Simulation summary

* hexagonal Ca₃Ni₂Y₂ (space group P6̄m2): r2SCAN net moment 0.01 μB/atom
* tetragonal Fe₂H₂Tb (space group I4̄): PBE density 8.20 g/cm³, energy above competing phases 262 meV/atom, states at Fermi level 0.68 per eV per atom
* monoclinic Cs₂F₆ScTl (space group P2₁/c): HSE06 theoretical least direct gap 6.65 eV
* 2H-CuO₂Sc (space group P6₃/mmc): PBE net moment 0.00 μB/atom
* cubic MgPt₂Sc (space group Fm3̄m): PBE energy of formation -1.06 eV/atom
* Li5Fe2H13 (space group R-3): PBE energy of formation -0.16 eV/atom
* triclinic Ca₂CrN₃ (space group P1̄): HSE06 theoretical band gap 2.05 eV
* Fe5B2 (space group Cmmm): r2SCAN net moment 1.74 μB/atom